Simulation summary

Crystal  Space group  System  Functional  Result
BeIn₂SiN₄  I4̄  -  DFT-r2SCAN  bulk modulus 180 GPa
HfRuB2  Pnma  (101) surface  DFT-r2SCAN  work function 3.3 eV